Simulation summary

SrCoF4 in Cmcm was studied in DFT-PBEsol, where its net magnetic moment equals 0.50 μB per atom.